Calculated properties

## In2Ga2P3As (space group P-4m2)
HSE12s results
remark: without LO-TO splitting
top optical phonon: 364 cm⁻¹

## tetragonal Ga₄AlN₅ (space group #119)
GFN1-xTB (tight binding) results
lowest optical phonon at the zone centre (negative if imaginary): 86.09 cm⁻¹

## tetragonal InAl₂NP₂ (space group #119), -3% uniaxial strain along [001]
r2SCAN meta-GGA results
energy relative to the unstrained cell: 3.669 meV/atom
uniaxial stress, positive in tension: -2.098 GPa

## hexagonal Zn₃Si (space group #194)
r2SCAN meta-GGA results
density: 6.219 g/cm³
mean distance to the nearest neighbour: 2.657 Å
lattice constant a: 5.322 Å
lattice constant c: 4.882 Å
mean distance from the Zn site to its 12 nearest neighbours: 2.773 Å

## ZrAu (space group P4/nmm)
r2SCAN meta-GGA results
density of states within about 0.2 eV of the Fermi level: 0.505 states/eV per atom
mean Fermi velocity: 4.912 10⁵ m/s
Drude plasma energy (mean over directions): 4.488 eV
Drude plasma energy (in the basal plane): 4.709 eV
Drude plasma energy (along c): 4.009 eV
resistivity times mean free path, ρλ (mean over directions): 13.60 10⁻¹⁶ Ω m²

## tetragonal PtAl₄Ga (space group #123)
rev-vdW-DF2 results
energy of formation: -0.5 eV per atom

## rhombohedral AuAgCl₆ (space group #148)
DD-PBE0 results
remark: doubtful: the step to a band edge, which was taken from another method's bands, may not hold here
calculated smallest direct gap: 1.342 eV

## tetragonal BaMgIn₃ (space group #119), -1% biaxial strain in the (001) plane
r2SCAN meta-GGA results
volume: 29 Å³ per atom